Calculated properties

the decomposition of chemisorbed or physisorbed Ti(NH₃)Cl₃ to surface-bound Ti(NH₃)Cl₂ and Cl on N/Ti-terminated TiN(100) was studied in harmonic transition-state theory on rev-vdW-DF2 (remark: this method missed its lab check on barriers), where its decadic logarithm of the forward rate coefficient in s⁻¹ at 200 °C equals 3.0, its decadic logarithm of the forward rate coefficient in s⁻¹ at 300 °C equals 4.9 and its decadic logarithm of the forward rate coefficient in s⁻¹ at 400 °C equals 6.2.

the reaction Ta((CH3)3CN)* → Ta(CH3C(CH2)(CH3)N)* + H* on N-terminated ε-TaN(10-11) was studied in rev-vdW-DF2, where its C-H separation at the saddle point for the dissociating bond equals 1.43 Å, its imaginary frequency of the transition state (magnitude, rigid slab) equals 1067 cm⁻¹, its Bader charge on the adsorbate in the transition state (net) equals -0.03 e and its zero-point energy contribution to the forward activation barrier equals -0.13 eV.

Within one-shot HSE06 on r²SCAN+rVV10 orbitals and geometries, a polar o-phase (Pca21) HfO₂ (011) film with 8 layers of metal ions and vacuum on both sides (polar c axis, Cl⁻ adsorption on the positive face and H⁺ adsorption on the negative face, 1 of each per 37 Å² surface cell) (remark: not checked against measurements; sensitive to the arrangement of H; the k-mesh can miss a band edge) is found to have an ionization energy I at the face with positive polarization charge of 9.10 eV, a VBM depth below the vacuum level of the negative polar face of 6.37 eV, an EA (positive polar face) of 3.95 eV, an electron affinity of the negative polar surface of 1.23 eV and a calculated band gap Eg (counting any surface states) of 5.14 eV.

Within HSE06 on r²SCAN geometries, an O atom (bonded to 3 In and 1 Zn; 3.18 Å from the defect) at an O vacancy holding one H (charge +1; as H on metal; the missing O was bonded to 3 In and 1 Zn; nearest metals Zn at 1.9 Å, In at 2.2 Å, In at 2.6 Å, In at 2.7 Å and Zn at 2.7 Å) in amorphous In-Zn mixed oxide with a molar In-to-Zn ratio of 1:1 (remark: such values missed their lab check; a learned potential made the glass; the sign means little, as η is near 1) is found to have a ¹⁷O quadrupole coupling C_Q (eQV_zz/h) of -2.07 MHz.

Within r²SCAN ΔSCF on r²SCAN+rVV10 geometries, a C atom (bonded to 3 C and Pt) of gaseous trimethyl(methylcyclopentadienyl)platinum (Pt(MeCp)Me3) (isolated, in vacuum) (remark: its lab check passed, but lacked some of these elements) is found to have a C 1s XPS binding energy on the vacuum scale with single-line experimental calibration of 290.53 eV, a ΔBE(C 1s) vs. gas-phase CH₄ (reference C bonded to 4 H) of -0.31 eV, a C 1s initial-state shift vs. C bound to 4 H in CH₄(g) of 1.55 eV and a final-state relaxation contribution to the C 1s chemical shift from carbon bonded to 4 hydrogen atoms in the free CH₄ molecule of -1.86 eV.

Within ωB97M-V//ωB97X-D3(BJ), the gas-phase dissociation SnMe3(OAc)⁺ → SnMe3⁺ + OAc (remark: not checked against measurements) is found to have an E_diss at 0 K of 2.18 eV.

Within r2SCAN meta-GGA, Cu on Ge's site in rutile GeO2 (space group P42/mnm) (in its lowest form at each charge) (remark: the supercell may bias an open shell's anisotropy; not checked against measurements) is found to have a ∂E^f/∂ε_biax, (001) plane, tensile ε > 0, q = -1, EF = VBM of -37 meV/% and a slope of defect formation energy vs. tensile strain, uniaxial stress along [100], charge -1, Fermi level at the valence band edge of -10 meV/%.

Within r²SCAN-D4//ωB97X-D3(BJ), the gas-phase reaction Hf(CH3)2Cp2 + Si(OH)2(OSiH3)2 → Hf(OSi(OH)(OSiH3)2)(CH3)2Cp + CpH (second reactant: a molecular model of a geminal silanol; surface modeled: silica) (remark: not checked against measurements) is found to have a heat of reaction ΔH at 298 K of -18.8 kJ/mol.

a zero-bias junction of w-GaN(0001) with Ti-terminated TiN(111) on both sides (8 cation monolayers, single-domain state, abrupt contacts to rs-TiN strained onto the film) was studied in RPBE on r²SCAN+rVV10 geometries (remark: the same calculation in HSE06 missed its lab check; the electrode is strained by up to 6.6%; carriers spilled into the film in r2SCAN+rVV10, so barriers and fields reflect a pinned band edge, not the interface; in GaN, electron barriers came out too high and hole barriers too low), where its conduction-band offset from the electrode Fermi level (P away from the interface) equals -0.09 eV, its electron injection barrier at the electrode to which the polarization points equals 0.58 eV, its Φp (P pointing away from the interface) equals 2.10 eV and its Schottky barrier for holes ΦBp (P toward the contact) equals 1.43 eV.

a neutral C atom interacting with a neutral Br atom in vacuum (lowest-energy electronic solution found) was studied in scalar-relativistic r²SCAN, where its E(next) − E(lowest) for the electron configurations found at R = 0.6 Å equals 0.98 eV, its E(next) − E(lowest) for the electron configurations found at R = 0.7 Å equals 0.95 eV and its E(next) − E(lowest) for the electron configurations found at R = 0.8 Å equals 0.61 eV.

Within a collision-limit estimate on r²SCAN-D4//PBE0-D3(BJ), the gas-phase reaction SnH3(NEtMe) → SnH3 + NEtMe (remark: not checked against measurements) is found to have a log10 k∞ (s⁻¹), upper bound, 200 °C of -5.7, a log10 k∞ (s⁻¹), upper bound, 300 °C of -1.5 and a log10 k∞ (s⁻¹), upper bound, 400 °C of 1.5.

Ti(OMe)4 adsorbed on Si0.5Ge0.5(100)-(2×1), with one H on each dimer atom (molecularly adsorbed at 0.82 per nm²) was studied in rev-vdW-DF2//r²SCAN+rVV10 (remark: not checked against measurements; one random arrangement of the alloy; counts from the monomer, though the vapour can be largely dimers), where its Ead (negative values indicate attraction to the surface) equals -0.48 eV.